First-principles data

We ran r2SCAN on Zn2LuSbO6 (C2/m) and found that its average distance from the Zn site to its 5 nearest neighbors is 2.135 Å.

When AgZnSbSe2 (P21/m) is calculated with PBEsol, the average distance from the Zn site to its 5 nearest neighbors is 2.833 Å.

We ran HSE06+D3 on zinc metagermanate (ZnGeO3) (P2_1/m) and found that its average distance from the Zn site to its 5 nearest neighbors is 2.047 Å.